PET-OMat-S (machine-learned potential) run on AuAsTe4 [C2/m, No. 12], external pressure of 4.5 GPa finished: softest optical mode frequency at q = 0 (negative if unstable) = 45.11 cm^-1
rVV10 run on WVS3Te [P3m1, No. 156] finished: softest optical mode frequency at q = 0 (negative if unstable) = 29.09 cm^-1
GAM run on Hg4SSe2Te [P-4m2, No. 115], at the lattice parameters of Cd4SSe2Te finished: softest optical mode frequency at q = 0 (negative if unstable) = 11.59 cm^-1
r2SCAN meta-GGA run on MgCN2 [R-3m, No. 166] finished: softest optical mode frequency at q = 0 (negative if unstable) = 264.5 cm^-1, average κL at 300 K = 27.81 W/(m K), lattice thermal conductivity κ⊥ (normal to c) at 300 K = 26.35 W/(m K), lattice thermal conductivity in the c direction at 300 K = 30.71 W/(m K), mean κ_lat of the monoisotopic crystal at T = 300 K = 28.90 W/(m K)